Task: estimate the WC result for a (11-20)-oriented surface of CdSiN<sub>2</sub> (R3m) (4.7 Å slab).
Answer: ionization potential 5.08 eV

Q: What does HSE06@PBE give for a (0001) film of SiO<sub>2</sub> (≈7-Å-thick layer)?
A: The ionization potential is 9.84 eV.

Task: estimate the optB88-vdW result for a sheet of InAlSeTe (P3m1) (2-layer-thick film) (remark: doubtful).
Answer: ionization potential 4.90 eV

Task: estimate the r2SCAN meta-GGA result for a (0 1 0)-oriented surface of CaC<sub>2</sub>-II (C2/c) (8.2 Å slab).
Answer: ionization potential 5.56 eV

Task: estimate the HSE06@PBE result for the (110) surface of rock-salt RbH (Fm-3m) (8.4 Å film).
Answer: ionization potential 3.88 eV

Q: What does DFT (PBE) give for a (11-20)-oriented surface of Pb<sub>3</sub>CdS<sub>4</sub> (R-3m) (4.1 Å slab)?
A: The ionization potential is 4.93 eV.

Task: estimate the DFT (PBE) result for a (11-20)-oriented surface of α-GeTe (R3m) (8.5 Å slab).
Answer: ionization potential 4.77 eV

Q: What does DFT (PBE) give for a (11-20)-oriented surface of Ca<sub>2</sub>NCl (R-3m) (9.0 Å slab)?
A: The ionization potential is 2.22 eV.

Task: estimate the r2SCAN meta-GGA result for a (11-20)-oriented surface of CdZn<sub>2</sub>S<sub>2</sub>Se (P3m1) (7.9 Å slab).
Answer: ionization potential 6.13 eV

Measurements on PbS (Fm-3m) find an ionisation energy of 5 eV (photoemission threshold).
Q: What does HSE06 hybrid DFT give for a (1 1 0)-oriented surface of galena (PbS) (10.6 Å slab)?
A: The ionization potential is 4.63 eV.

Task: estimate the r2SCAN meta-GGA result for the (11-20) surface of InGaAs2 (P3m1) (6.2 Å film).
Answer: ionization potential 5.48 eV

Q: What does SCAN give for a sheet of Ge<sub>2</sub>CO<sub>2</sub> (I-4m2) (2-layer-thick film)?
A: The ionization potential is 7.78 eV.

Task: estimate the DFT (PBE) result for a (110) film of KCl (about 9 Å thick).
Answer: ionization potential 5.84 eV

Task: estimate the DFT-LDA result for a (1 0 0)-oriented surface of ScGaO<sub>3</sub> (C2/m) (18.8 Å slab).
Answer: ionization potential 6.84 eV

Q: What does DFT (PBE) give for a (11-20)-oriented surface of CuPt-ordered In<sub>2</sub>AsSb (R3m) (8.9 Å slab)?
A: The ionization potential is 4.62 eV.

Q: What does r2SCAN meta-GGA give for a (11-20)-oriented surface of Cd<sub>4</sub>As<sub>2</sub>S (P3m1) (6.7 Å slab)?
A: The ionization potential is 5.34 eV.